Computed values

2H-SiC (P63mc), started as wurtzite by EDIP (force field) → energy relative to the P3m1 phase 0.00 meV per atom
CuAu-I ordered In0.5Ga0.5As (P-4m2) by MACE-MPA-0 (machine-learned potential) → energy relative to the P3m1 phase -3.85 meV per atom
4H-zinc sulfide by Stillinger-Weber (force field) → energy relative to the P3m1 phase 0.00 meV per atom
CuPt-ordered In0.5Ga0.5Sb by revPBE → energy relative to the P3m1 phase -11.60 meV per atom